Simulation summary

CaF2 in Fm-3m, Nb on Ca's site, with the pure elements as reservoirs | r²SCAN with HSE06 band edges (remark: not checked against measurements) | formation energy with Fermi level in mid gap 3.63 eV | most stable charge with Fermi level in mid gap 1 e